PBE run on (11-20) trigonal STeZn2 surface (P3m1, no. 156), 6.1 Å thick film finished: valence band maximum below the vacuum level = 5.6 eV
PBE0@PBE run on (100) orthorhombic GeO4Si surface (Cmmm, no. 65), 9.2 Å thick film finished: valence band maximum below the vacuum level = 9.6 eV
r2SCAN run on (11-20) trigonal CdMgSSe surface (P3m1, no. 156), 8.3 Å thick film finished: valence band maximum below the vacuum level = 6.3 eV
r2SCAN run on (10-10) wurtzite SeZn surface, 6.9 Å thick film finished: valence band maximum below the vacuum level = 6.0 eV; vs experimental value: SeZn (F-43m): ionisation energy 6.82 eV (vacuum-cleaved surface)